DFT results

Task: estimate the r²SCAN+rVV10 result for bis(cyclopentadienyl)dimethylhafnium adsorbed on a full inhibitor layer of acetic acid (bound by AcOH → C2H3O2* + ½ H2; 7.6 per nm²), less one molecule per cell, on clean (0001) surface of ruthenium (1.57 nm² cell).
Answer: minimum molecule–inhibitor H–H distance 2.10 Å, Hf height of the precursor above the pristine layer's top heavy atom 4.1 Å and Bader charge of the adsorbate 0.01 e

Q: What does r²SCAN+rVV10 give for (cyclopentadienyl)tris(dimethylamido)hafnium adsorbed on a full inhibitor layer of (dimethylamino)dimethyl(octyl)silane (bound by SiMe2(nOct)(NMe2) → SiC11H26N* + CH3*; 1.3 per nm²) on clean (110) surface of tungsten (1.48 nm² cell)?
A: The minimum molecule–inhibitor H–H distance is 2.17 Å, the Hf height of the precursor above the pristine layer's top heavy atom is 0.4 Å and the Bader charge of the adsorbate is 0.01 e.

Q: What does r²SCAN+rVV10 give for (1,3-cyclohexadiene)(methylcyclopentadienyl)iridium adsorbed on a full inhibitor layer of aniline (bound by aniline → C6H6N* + ½ H2; 5.4 per nm²) on bare Cu(111) (1.48 nm² cell)?
A: The minimum molecule–inhibitor H–H distance is 2.19 Å, the Ir height of the precursor above the pristine layer's top heavy atom is 3.9 Å and the Bader charge of the adsorbate is 0.00 e.